Calculated properties

| formula | space group | system | theory | result |
|---|---|---|---|---|
| ordered Cd0.2Hg0.8S0.2Se0.8 | I-4m2 | (100) facet, 4.3-Å-thick slab | HSE06 | theoretical lowest direct bandgap 2.018 eV |
| ZnRu4Hf5 | P4/mmm | - | PBEsol | atomic volume 16.7 Å³/atom |